Computed values

substrate-free ZrO₂ film 8 cation layers thick, cut parallel to the (011) plane of the monoclinic P21/c crystal, each surface carrying 4 added H₂O per 38 Å² | r²SCAN on r²SCAN+rVV10 geometries (remark: not checked against measurements) | relative energy (references: bulk monoclinic P21/c and free H₂O, 0 K) -155.1 meV per cation
substrate-free Hf₀.₅Zr₀.₅O₂ film 3 cation layers thick, cut parallel to the (111) plane of the monoclinic P21/c crystal, layered Hf/Zr ordering, 4 adsorbed H₂O per face, 49 Å² surface cell | LDA on r²SCAN+rVV10 geometries (remark: not checked against measurements) | relative energy (references: bulk monoclinic P21/c and free H₂O, 0 K) -268.8 meV per cation
substrate-free HfO₂ film 8 cation layers thick, cut parallel to the (110) plane of the monoclinic P21/c crystal, each surface carrying 1 added H₂O per 38 Å² | r²SCAN+rVV10 (remark: not checked against measurements) | relative energy (references: bulk monoclinic P21/c and free H₂O, 0 K) 295.3 meV per cation